Computed values

A neutral Pd monovacancy (V$_{\mathrm{Pd}}$) in PdCeSb$_2$ (No. 129) (32-atom cell) was studied in PBEsol, where its electronic DOS in a window of about ±0.4 eV centered on the Fermi energy equals 2.027 states/eV per atom.

Experiment gives bulk URh2Ge2 (phase not stated) a band gap of 0 eV (a metal, no gap). The (100) surface of URh2Ge2 (P4/nmm) (6.2 Å film) was studied in HSE03 (remark: not the ground state), where its computed energy gap equals 0.00 eV.

Sb on the Si site (Sb$_{\mathrm{Si}}$) (site 2 of 4) in Sn$_2$Si$_2$Ge$_3$ (No. 8) (1 in 12) was studied in optB88-vdW (remark: doubtful: it includes the strain energy of another functional's geometry), where its substitutional energy equals 0.41 eV.

The (100) surface of CuWTi (No. 129) (7.8 Å film) was studied in r2SCAN+D3(BJ), where its surface energy per unit area equals 3.44 J m⁻².

Within r²SCAN, a neutral Al-on-Mn antisite (Al$_{\mathrm{Mn}}$) in Al$_3$AgMn$_2$ (No. 123) (24-atom cell, from the pure elements) is found to have a ΔE$_f$ of 0.68 eV.

Within rev-vdW-DF2, the (11-20) surface of Ba2NiP (R3m) (8.2 Å film) is found to have a work function of 2.56 eV.

Ag substituting for Rh in Sr3Au2Rh2Ge4 (C2/m) (1 in 6) was studied in r²SCAN, where its electronic DOS in a window of about ±0.4 eV centered on the Fermi energy equals 0.458 states/eV per atom.

Within HSE06, a (110) slab of Al$_3$Sc$_2$La (about 12 Å thick (on the ordered crystal's own axes)) is found to have an electronic DOS in a window of about ±0.2 eV centered on the Fermi energy of 0.335 states/eV per atom.